DFT results

Formula  Space group  System  Theory  Remark  Result  experimental value
mercury zinc selenide (Hg3ZnSe4)  Amm2, No. 38  -  Stillinger-Weber (force field)  -  lowest ω_opt(Γ) (< 0 if imaginary) 47.99 cm^-1  -
potassium cadmium chloride (K2CdCl4)  C2/m, No. 12  -  DFT-PBEsol  -  εs 7.9  -
Ba4Ta2O9  P63/m  at 4 GPa  DFT-r2SCAN  -  volume strain εV -4.317 %  -
lead mercury telluride (PbHg3Te4)  Pm, No. 6  -  DFT-r2SCAN  -  atomic volume 38.6 Å3/atom  -
plutonium iridium boride (PuIr3B2)  P6/mmm, No. 191  biaxial ε∥ = +2.4%, (0001) plane  DFT-r2SCAN  -  atomic volume 13.9 Å3/atom  -
cobalt chromium hydride (CoCrH6)  R-3, No. 148  -  SOGGA11  -  atomic volume 6.0 Å3/atom  -
Sb2PTe3  Cm, No. 8  -  r2SCAN+D3(BJ)  -  atomic volume 30.2 Å3/atom  -
Cs3NaSe4  Immm  -  rMGGAC  -  calculated E_gap 1.41 eV  -
Ag5Al2  I4/mmm  at 2.5 GPa  PET-OMat-S (machine-learned potential)  -  atomic volume 16.6 Å3/atom  -
In3NbP2Cl2  Fmm2  -  DFT (LDA)  doubtful: it includes the strain energy of another functional's geometry  ΔEf -0.37 eV atom⁻¹  -
BiInSb2S3Te3  Pm, No. 6  -  PET-MAD-S 1.6+D3(BJ) (machine-learned potential)  -  atomic volume 28.6 Å3/atom  -
Li-Pb-Sn compound Li2PbSn  F-43m, No. 216  -  SevenNet-0 (machine-learned potential)  without LO-TO splitting  highest optical phonon frequency at Γ 176 cm^-1  -
2H-NbS2  -  -  PBEsol+DMFT  -  largest long-lived d-shell local moment in the paramagnetic state 0.249 μ_B; maximum equal-time d-shell moment 1.690 μ_B; m*/m_band 1.168  -
Al4Ga2As3Sb3  P3m1, No. 156  -  r2SCAN+D3(BJ)  -  atomic volume 25.7 Å3/atom  -
lanthanum tin niobium oxide (LaSn2NbO6)  R-3, No. 148  -  DFT-r2SCAN  -  direction-averaged hole mass mh (harmonic mean) 0.690 mₑ  -
calcium zinc oxide (CaZn2O3)  P3m1, No. 156  12 GPa  DFT-PBEsol  -  atomic volume 12.4 Å3/atom  -
Sr-Ag-Cd compound Sr2AgCd  P21/m, No. 11  -  DFT-PBEsol  -  DOS within ~0.2 eV of EF 0.722 states/eV per atom  -
Ti-Co-Ir compound Ti2Co3Ir  R-3m, No. 166  -  TM  -  DOS within ~0.2 eV of EF 1.392 states/eV per atom  -
Al9In3N2  P-3m1  -  MS-B86bl  -  DOS within ~0.4 eV of EF 0.341 states/eV per atom  -
Sc-Ga compound Sc5Ga3  P4/mmm, No. 123  -  TM  -  DOS within ~0.2 eV of EF 0.807 states/eV per atom  -
L12 PtFe3  -  +3% strain applied along the [110] axis  DFT-r2SCAN  -  mean magnitude of the group velocity on the Fermi surface 4.271 10⁵ m/s; spin polarisation near the Fermi level -62.09 %; largest local magnetic moment (spin contribution) 3.073 μ_B; uniaxial normal stress (compression negative) -3.618 GPa  unstrained PtFe3 (Cu3Au type, Pm-3m): ordered moment 2.7 μB (for Fe, 4.2 K, atomically ordered)
VBi2AsO8  I-4, No. 82  -  DFT-HSE06  -  calculated E_gap 3.63 eV  -
Mn-Pd-Ni-Ga compound MnPdNiGa  I-4m2, No. 119  biaxial ε∥ = -1%, (001) plane  DFT-PBEsol  -  atomic volume 12.8 Å3/atom  -
Au-Co compound Au5Co  Cmmm, No. 65  -  SevenNet-0 (machine-learned potential)  -  lowest ω_opt(Γ) (< 0 if imaginary) 50.72 cm^-1  -
Cr2MoAg12  I4/m  -  PET-OMat-S (machine-learned potential)  -  atomic volume 17.5 Å3/atom  -
Os4Sr2GeP3  Amm2, No. 38  3 GPa  DFT-r2SCAN  -  lattice parameter a 5.832 Å; length of lattice vector b 5.832 Å; cell parameter along the c axis 10.48 Å; density 10.26 g/cm^3; average nearest-neighbour interatomic distance 2.511 Å; shortest Os–X distance (X in the first shell) 2.315 Å  -
Au-Cd compound Au5Cd  P-62m, No. 189  -  DFT (LDA)  -  DOS within ~0.2 eV of EF 0.267 states/eV per atom  -
KMnBiCl6  P312  -  DFT-r2SCAN  -  magnetic moment 0.56 μB/atom  -
epsilon-FeSi  P213, No. 198  -4.5% biaxial (110) strain at constant perpendicular cell length  N12  -  strain energy Es 90.13 meV atom⁻¹; mean in-plane stress (negative in compression) -32.18 GPa  -
gallium sulfide (Ga2S3)  R-3m, No. 166  1.5 GPa  rVV10  -  calculated E_gap 0.00 eV  Ga2S3 (Cc) at ambient pressure: band gap 2.8 eV
rubidium sodium silver selenide (RbNaAg2Se2)  C2/m, No. 12  -  evGW0@r2SCAN  -  calculated E_gap 3.63 eV  -
lanthanum lutetium phosphide (LaLuP2)  P4/mmm, No. 123  -  HSE12s  -  calculated E_gap 0.00 eV  -